DFT results

With HSE06, we obtain for Nb₂FeBa₃O₉ (No. 164) a density of states within about 0.4 eV of the Fermi level of 0.002 states/eV per atom and a largest spin moment on one atom of 3.630 μB.
Calculations on the neutral Hᵢ defect in Mo₅NbTaP₇ (No. 156) (supercell size: 42 atoms) with r²SCAN-L yield a density of states within about 0.4 eV of the Fermi level of 0.433 states/eV per atom.
With PBEsol, we obtain for the neutral V_{Fe} defect in FeMnBaAs₂ (No. 119) (supercell size: 25 atoms) (remark: doubtful) a density of states within about 0.4 eV of the Fermi level of 0.638 states/eV per atom, a spin polarisation near the Fermi level of 15.87 %, a net spin moment of the cell of 6.878 μB and a largest spin moment on one atom of 2.828 μB.
Calculations on InCu₂Pd₃ (No. 12) with PBEsol yield a density of states within about 0.4 eV of the Fermi level of 0.302 states/eV per atom.
With PBEsol, we obtain for the neutral Ta_{Zr} defect in Nb₄TaZrN₆ (No. 156) (supercell size: 48 atoms) a density of states within about 0.4 eV of the Fermi level of 0.249 states/eV per atom.
Calculations on Pt₇Mg (No. 225) with HSE06 yield a density of states within about 0.4 eV of the Fermi level of 0.845 states/eV per atom.
With PBEsol, we obtain for a neutral Sc vacancy in ScTaC2 (Pmmn) (32-atom cell) a density of states within about 0.4 eV of the Fermi level of 0.252 states/eV per atom.
With BLYP, we obtain for the Ta_{Pd} defect in B2 AlPd (No. 221) (1 in every 16 substituted) a density of states within about 0.4 eV of the Fermi level of 0.346 states/eV per atom.
With SOGGA11, we obtain for Pt3Pd13 (Amm2) a density of states within about 0.4 eV of the Fermi level of 1.694 states/eV per atom.
Calculations on Ni₂CoRuSi₈ (No. 139) with HISS yield a density of states within about 0.4 eV of the Fermi level of 0.195 states/eV per atom.
With PBEsol, we obtain for GaZn₈Mg₃ (No. 8) a density of states within about 0.4 eV of the Fermi level of 0.282 states/eV per atom.
With HSE06, we obtain for the Sn_{Mg} defect in Zr₂MgN₃ (No. 62) (1 in every 8 substituted) a density of states within about 0.4 eV of the Fermi level of 0.143 states/eV per atom.